Simulation summary

1. monoclinic copper aluminum selenide Cu₂AlSe₃ (space group Cc, #9): r²SCAN (remark: without scattering by electrons; metallic, and in good metals electrons carry most of the heat; the lattice part leaves out scattering by electrons, so may be too high) r2SCAN-BTE κl ∥ a at room temperature 8.14 W/m-K, lattice contribution to the thermal conductivity along b at room temperature (Boltzmann transport, r2SCAN meta-GGA) 7.66 W/m-K, κph ∥ c (300 K, BTE, r2SCAN) 8.63 W/m-K, mean κ_lat at room temperature with no phonon–isotope scattering (r2SCAN phonon BTE) 8.16 W/m-K, r2SCAN Boltzmann-transport lattice thermal conductivity κl along the best-conducting direction at room temperature 8.69 W/m-K
2. BaRh2Ga2 (space group I4/mmm), no spin: r²SCAN ΔHf -0.7 eV atom⁻¹
3. monoclinic Rb₂TeSe₄ (space group C2/m, #12): r2SCAN+rVV10 mean atomic volume 32 Å^3/atom
4. β-MoB (space group Cmcm): r²SCAN √⟨v_F²⟩ 6.62 10⁵ m/s, plasma frequency ωp along a 6.10 eV, plasma frequency for light polarized along b 6.77 eV, plasma frequency for light polarized along c 7.65 eV
5. monoclinic rubidium silver lutetium fluoride Rb₂AgLuF₆ (space group P2₁/c, #14): HSE06 calculated smallest direct gap 5.32 eV, calculated energy gap including spin-orbit interaction 5.01 eV, ρ_calc 5.02 g/cc, decomposition energy ΔEd (compound minus competing phases) -3 meV per atom
6. monoclinic intermetallic Ac₂Hg₂Sn₃ (space group C2/m, #12): r²SCAN modulus of rigidity 27 GPa, tensile modulus 70 GPa
7. half-Heusler YNiBi (space group F4̄3m, #216): r2SCAN+rVV10 ΔHf -0.8 eV atom⁻¹
8. Ca5ScO6 (space group C2/m): phonons alone in r2SCAN, at 300 K conduction-electron mean free path at room temperature calculated with r2SCAN plus any correction for spin-orbit interaction 10.7 nm, phonon-limited electrical resistivity at room temperature (r2SCAN, including any spin-orbit correction) 25.99 micro-ohm cm
9. trigonal Cd₂SeS (112̄0) (space group P3m1, #156): r2SCAN+rVV10 ionization energy 6.1 eV
10. rhombohedral Na₂TiTeO₆ (space group R3, #146): the Bethe-Salpeter equation (on r2SCAN's bands) Bethe-Salpeter binding energy Eb of the first singlet exciton 1.299 eV, singlet–triplet energy gap ΔEST 150.1 meV, oscillator strength f of the lowest-energy bright exciton, maximized over light polarization 0.3 per nm³, total oscillator strength f_tot of the first bright exciton 0.233 per nm³, energy of the first non-dark singlet exciton relative to the lowest singlet 0.000 meV, splitting between the lowest singlet exciton and the first bright exciton 71 meV
11. tetragonal Sr₂CoGe₂O₇ (space group P4̄2₁m, #113): HSE06, on the structure from r2SCAN+U, of the electrons alone, at long wavelengths double refraction 0.013, refr. index 1.726
12. hexagonal intermetallic Zr₆RhBi₂ (112̄1) (space group P6̄2m, #189): r²SCAN E_surf 1.4 J m-2
13. monoclinic lanthanum bismuth telluride La₃Bi₂Te (space group C2/m, #12): r²SCAN net magnetic moment μ 0.0 μB/atom
14. orthorhombic barium palladium sulfide BaPdS₂ (space group Cmcm, #63): r2SCAN+U bulk modulus K 45 GPa
15. B3 BeTe: HSEsol calculated smallest direct gap 4.45 eV, ρ_calc 5.17 g/cc, decomposition energy ΔEd (compound minus competing phases) -501 meV per atom; vs experimental value: smallest direct gap 4.1 eV (zinc blende, 300 K, optical reflection), density 5.09 g/cm³ (zincblende, calculated (X-ray) density)
16. MgAl2O4 spinel (space group Fd-3m): Meep, on r2SCAN with the gap of HSE06 efficiency of one zone of a flat lens at a wavelength of 532 nm 12.1 %
17. tetragonal intermetallic ScAl₂ (space group I4₁/amd, #141): r²SCAN mean atomic volume 18 Å^3/atom
18. tetragonal Zn₂TeSe (space group P4̄m2, #115): a model fitted to full electron-phonon transport (PBEsol, on bands fitted to HSE06's, with spin-orbit coupling) highest direction-averaged electron power factor (PF), modelled by a fit to full matrix elements 7.0 μW/(cm K²)
19. Gd3ScO6 (space group Cmc21): r2SCAN+rVV10 modulus of rigidity 63 GPa, tensile modulus 165 GPa
20. orthorhombic magnesium indium bromide MgInBr₃ (space group Pnma, #62): HSE06+D3 net magnetic moment μ 0.0 μB/atom
21. ScHfN2 (space group I41/amd), (001) surface: r²SCAN E_surf 1.6 J m-2
22. trigonal CdGe₂I₆ (space group P3̄1m, #162): r2SCAN+rVV10 conduction-band density of states effective mass 1.16 mₑ, valence-band DOS effective mass 1.98 mₑ, minimum energy separation to the next conduction band for states near the CBM 0.63 eV, smallest principal value of the conduction-band effective mass tensor 0.42 mₑ, heaviest principal electron mass 1.16 mₑ, energy separation between the CBM and the opposite-spin conduction band edge 0.00 eV
23. tetragonal neodymium titanium germanide NdTiGe (space group P4/nmm, #129): r²SCAN ΔHf -0.7 eV atom⁻¹
24. Sc2Ni2Zn (space group P4/mbm), (221) surface, no spin: r²SCAN work function 3.4 eV